[Sc(C6H4O2)(H2O)4]⁺(aq) = [Sc(C6H4O2)(OH)(H2O)3](aq) + H⁺(aq), ligand, in any protonation state: catecholate | r2SCAN-D4/SMD//B3LYP-D4 with 12 explicit outer waters (remark: the same calculation in ωB97M-V/SMD missed its lab check; the method's mean absolute error on like measurements is 2.6 log units) | pKa (25 °C) 4.7
loss of H⁺ from the neutral complex [Sn(H3SiO4)(OH)3(H2O)2] to give [Sn(H3SiO4)(OH)4(H2O)]⁻ in water, ligand, in any protonation state: silicate | PBE0-D3(BJ)/SMD//B3LYP-D4 with 12 explicit outer waters (remark: the same calculation in ωB97M-V/SMD missed its lab check; the method's mean absolute error on like measurements is 2.2 log units) | pKa (25 °C) 3.5
acid–base equilibrium [Pt(NH2OH)(H2O)3]²⁺ ⇌ H⁺ + [Pt(NH2OH)(OH)(H2O)2]⁺ in aqueous medium, ligand, in any protonation state: hydroxylamine | PBE0-D3(BJ)/SMD//B3LYP-D4 with no outer waters and a literature proton hydration energy (remark: the same calculation in ωB97M-V/SMD missed its lab check; the method's mean absolute error on like measurements is 4.1 log units) | pKa (25 °C) -2.0
reaction [Sr(C6H4O2)(H2O)6] + H2O ⇌ [Sr(C6H4O2)(OH)(H2O)6]⁻ + H⁺ in aqueous solution, ligand, in any protonation state: catecholate | PBE0-D3(BJ)/SMD//B3LYP-D4 with no outer waters and a literature proton hydration energy (remark: the same calculation in ωB97M-V/SMD missed its lab check; the method's mean absolute error on like measurements is 4.1 log units) | pKa (25 °C) 18.3